Calculated properties

1. NaLaHf2O6 (space group P4/mmm, tetragonal): optB88-vdW (remark: doubtful: differences from other cells or methods may come from unequal k-meshes, smearings or other settings) electron effective mass 0.83 m_e
2. Cd3ZnSe4 (space group Pm), +2.4% uniaxial strain along [100]: DFT-LDA electron effective mass 0.05 m_e
3. CaCdF4 (space group R-3m, rhombohedral), +0.75% biaxial strain in the (10-10) plane: GLLB-SC electron effective mass 0.71 m_e
4. MgZnSSe (space group P3m1, trigonal), +1.2% biaxial strain in the (0001) plane: GLLB-SC electron effective mass 0.18 m_e
5. Rb3BiSbCl9 (space group P3m1, trigonal): DFT (PBE) electron effective mass 1.00 m_e
6. Ba2NF (space group P-3m1, trigonal), +1.5% biaxial strain in the (0001) plane: DFT (PBEsol) electron effective mass 0.64 m_e
7. GeC5 (space group P3m1, trigonal): r2SCAN meta-GGA electron effective mass 0.44 m_e
8. CrOI, sheet: r2SCAN meta-GGA (remark: not the ground state) electron effective mass 1.04 m_e
9. MgSn4O5 (space group R3m, rhombohedral): r2SCAN meta-GGA electron effective mass 0.52 m_e
10. HfOS (hafnium oxysulfide) (space group P213, cubic), +0.75% biaxial strain in the (001) plane: DFT (PBEsol) electron effective mass 0.88 m_e
11. ScGaAl2N4 (space group Cm, monoclinic): r2SCAN meta-GGA electron effective mass 0.30 m_e
12. Pb2P2O7 (lead diphosphate) (space group P21/c, monoclinic), +3% biaxial strain in the (001) plane: DFT (PBE) electron effective mass 0.84 m_e
13. PbHfO3 (space group Pm-3m), on the lattice of PbTiO3: r2SCAN meta-GGA electron effective mass 0.26 m_e
14. Sc3GaAl2N6 (space group Cm, monoclinic), +3.38% shear strain between [100] and [001]: DFT (PBEsol) electron effective mass 1.05 m_e
15. ordered Si0.75Ge0.25O2 (space group C2/m, monoclinic): MS2 electron effective mass 0.43 m_e
16. BaCaTi2O6 (space group Imm2, orthorhombic), +2% biaxial strain in the (001) plane: DFT (PBEsol) electron effective mass 2.03 m_e
17. BiSbTe3 (space group C2, monoclinic): GLLB-SC electron effective mass 0.52 m_e
18. LiBiBr4, sheet, +0.5% biaxial strain in its plane: DFT (PBEsol) electron effective mass 0.38 m_e
19. ordered Ge0.5Si2.5N4 (space group I-4, tetragonal): DFT (PBE) electron effective mass 0.83 m_e
20. LuInGa2O6 (space group P-3m1): DFT (PBE) electron effective mass 0.27 m_e
21. W2Mo2SSe7 (space group P3m1, trigonal), -0.5% biaxial strain in the (0001) plane: GFN1-xTB (tight binding) (remark: doubtful) electron effective mass 1.02 m_e
22. ordered In0.5Ga0.5S (space group R3m, rhombohedral), +2% biaxial strain in the (0001) plane: DFT-LDA electron effective mass 0.11 m_e
23. NaLiMg2F6 (space group Amm2, orthorhombic), at 5 GPa: DFT (PBEsol) electron effective mass 0.57 m_e
24. ordered Sn0.5Si0.5C (space group P-3m1, trigonal): rev-vdW-DF2 electron effective mass 0.27 m_e